Calculated properties

Task: estimate the r2SCAN meta-GGA result for Pt<sub>5</sub>GaP (space group P4/mmm, tetragonal).
Answer: mean atomic volume 15.1 A^3/atom

Q: What does r2SCAN+rVV10 give for cesium tungstate (space group Fddd, orthorhombic)?
A: The mean atomic volume is 24.3 A^3/atom.